Calculated properties

[PBEsol on rescaled r2SCAN geometries] Ti (P63/mmc), bound vacancy–carbon pair, C next to 6 Ti, including the vacancy's formation, C taken from CH4 with release of H2 (remark: not checked against measurements; a site further from the vacancy may bind it more): dissolution energy neglecting zero-point vibrations = 1.86 eV, solution energy with zero-point vibrational energy (ZPVE) evaluated at the r2SCAN level = 1.32 eV